First-principles data

formula, symmetry, theory, result
ordered Na₀.₈Li₀.₂At, R3̄m, r²SCAN+rVV10 shifted to the HSE06 gap, refractive index at long wavelengths 2.02; electronic permittivity 4.07; refractive index at 589 nm 2.10; birefringence at long wavelengths 0.001; birefringence at 589 nm 0.001; Abbe number 17
Cd4PoSe3, Pmm2, r²SCAN+rVV10 shifted to the HSE06 gap, refractive index at long wavelengths 2.74; electronic permittivity 7.51; refractive index at 589 nm 2.82; birefringence at long wavelengths 0.111; birefringence at 589 nm 0.039; onset of direct absorption at 1 per μm 0.77 eV
CsSnMoF₆, Imma, r²SCAN+U shifted to the HSE06 gap, refractive index at long wavelengths 1.68; electronic permittivity 2.83; refractive index at 589 nm 1.72; birefringence at long wavelengths 0.036; birefringence at 589 nm 0.046; Abbe number 22
Ba₈CaB₆N₁₂, Pm3̄m, r²SCAN shifted to the HSE06 gap, refractive index at long wavelengths 2.04; electronic permittivity 4.14; refractive index at 589 nm 2.11; Abbe number 19; onset of direct absorption at 1 per μm 3.71 eV; theoretical onset above band gap 0.45 eV
Ba3SrTa2O9, P63/m, r²SCAN shifted to the HSE06 gap, refractive index at long wavelengths 1.92; electronic permittivity 3.68; refractive index at 589 nm 1.95; birefringence at long wavelengths 0.063; birefringence at 589 nm 0.068; Abbe number 41
TlIn5S6, P21/m, r²SCAN+rVV10 shifted to the HSE06 gap, refractive index at long wavelengths 2.73; electronic permittivity 7.44; refractive index at 589 nm 3.10; birefringence at long wavelengths 0.105; birefringence at 589 nm 0.433; onset of direct absorption at 1 per μm 2.06 eV
Li₂MoCl₆, R3̄, r²SCAN+U+rVV10 shifted to the HSE06 gap, refractive index at long wavelengths 2.04; electronic permittivity 4.16; refractive index at 589 nm 2.08; birefringence at long wavelengths 0.026; birefringence at 589 nm 0.040; onset of direct absorption at 1 per μm 1.57 eV
LiBaYTe₃, Cmcm, r²SCAN+rVV10 shifted to the HSE06 gap, refractive index at long wavelengths 2.63; electronic permittivity 6.90; refractive index at 589 nm 2.96; birefringence at long wavelengths 0.079; birefringence at 589 nm 0.225; onset of direct absorption at 1 per μm 2.21 eV